crystal  symmetry  lab value  method  result
monoclinic MgV3O4  C2/m, no. 12  -  r²SCAN+U  formation enthalpy -2.35 eV atom⁻¹
orthorhombic CsAgCl2  Cccm, no. 66  CsAgCl2 (Cmcm): optical gap = 4.38 eV (powder, indirect, microcrystals grown with NaCl additive (Na/Ag = 0.5), Tauc plot)  DD-r²SCANH with spin-orbit coupling  computed VBM–CBM gap 6.08 eV
rhombohedral Rb6O(O2)2  R-3, no. 148  -  GW (G0W0@r²SCAN)  computed VBM–CBM gap 3.44 eV
tetragonal ScNbO4 (scandium niobate)  I-4m2, no. 119  -  r2SCAN meta-GGA  magnetic moment 0.00 μB per atom